DFT results

Q: What does r2SCAN+rVV10 give for trigonal Cr2SbTe6 (P-31m)?
A: The elastic constant (C11) is 92.1 GPa, the elastic constant (C12) is 27.3 GPa, the elastic constant (C13) is 33.9 GPa, the elastic constant (C33) is 64.8 GPa, the elastic constant (C44) is 19.7 GPa and the elastic constant (C15) is 10.6 GPa.

Task: estimate the r2SCAN shifted to the HSE06 gap result for tetragonal Ba2CuAmO6 (I4/mmm).
Answer: refractive index at 589 nm (across c) 2.78 and refractive index at 589 nm (along c) 2.70

Task: estimate the hybrid DFT (HSE06) result for BaEr2Si3O10 (P21/m) (remark: 4f levels left out).
Answer: calculated band gap 6.64 eV

Q: What does r2SCAN+rVV10 give for C18H42N4O4 (P-1)?
A: The hole mass (at 4° from b) is 19 m_e.

Q: What does DFT (r2SCAN) give for monoclinic La2Ni2Ga (C2/c)?
A: The shear modulus is 26.7 GPa, the Young's modulus is 71.9 GPa, the Poisson ratio is 0.34, the density is 7.55 g/cm³, the hydrostatic bulk modulus is 76.5 GPa and the universal anisotropy index is 0.22.

Q: What does DFT (r2SCAN) give for tetragonal WMnIr2 (I4/mmm)?
A: The unscreened plasma energy of free electrons is 4.66 eV, the least unscreened plasma energy over polarisations is 4.09 eV, the sunlight absorbed by an opaque piece is 39 %, the daylight through a 10 nm film is 12 %, the width of hyperbolic range is 0.00 eV and the mean interband ε2 from 800 to 2500 nm is 40.

Task: estimate the DFT (r2SCAN) result for tetragonal Ag2MgSnS4 (I-4).
Answer: elastic constant (C11) 68.6 GPa, elastic constant (C12) 51.3 GPa, elastic constant (C13) 50.7 GPa, elastic constant (C33) 67.0 GPa, elastic constant (C44) 20.1 GPa and elastic constant (C66) 23.5 GPa

Q: What does DFT (r2SCAN) give for monoclinic Ba2Pd6InBi (C2/m)?
A: The mean interband ε2 from 800 to 2500 nm is 26.

Task: estimate the DFT (r2SCAN) result for trigonal YCu2P2 (P-3m1).
Answer: reflectance (450 nm) 30 %, reflectance (550 nm) 30 %, reflectance (633 nm) 30 % and reflectance (650 nm) 30 %

Q: What does DFT (r2SCAN) give for tetragonal MoGa (P4/nmm)?
A: The permittivity at 633 nm (ε1) is 18 and the permittivity at 633 nm (ε2) is 23.

Q: What does hybrid DFT (HSE06) give for Na2UO4 (Cmmm)?
A: The calculated band gap is 4.02 eV.

Q: What does DFT (r2SCAN) give for VCrRhPt (I-4m2)?
A: The electrons per atom (filled shells, Pt 5d) is 8.8 and the band centre from the Fermi level (filled shells, Pt 5d) is -4.14 eV.